Computed values

Zr2Tl intermetallic in I4/mmm was studied in r2SCAN, where its V/N equals 23.0 A^3/atom.
Within rev-vdW-DF2, NbW2Au3 intermetallic in P4/mmm is found to have an average DOS within approximately ±0.2 eV of the Fermi level of 0.809 states/eV per atom.